NaY2FeO6 (R-3, no. 148), ε_[0001] = +1.5%, uniaxial | LDA | maximum local spin moment 2.495 Bohr magnetons
LaTiNO2 (Pmma, no. 51), under 5 GPa | LDA | hole eff. mass (directional harmonic avg.) 0.381 m₀
Zr2IrAuSn2 (R3m, no. 160) | HSE06@PBE | computed smallest direct gap 1.943 eV
rhombohedral K2Sn2O3 (R-3m, no. 166) | r2SCAN | lowest zone-center optical phonon frequency (negative if imaginary) -46.12 1/cm
Ge2C3 (R3m, no. 160), under 2 GPa | GFN1-xTB (tight binding) | volume per atom 11.1 A^3/atom
Ga3As2Sb (Imm2, no. 44) | PBEsol | volume per atom 24.8 A^3/atom
zinc blende beryllium selenide (F-43m, no. 216) | r2SCANh | computed smallest direct gap 5.743 eV; vs experimental value: smallest direct gap = 5.5 eV (zincblende, direct gap at zone centre)
TiV2TaO8 (Pm, no. 6) | PBE | volumetric mass density 5.811 g/cm3 | mean nearest-neighbour distance 1.935 Å | lattice parameter a 4.676 Å | cell length b 2.986 Å | lattice parameter c 9.388 Å | lattice angle β of the conventional cell 91.00 deg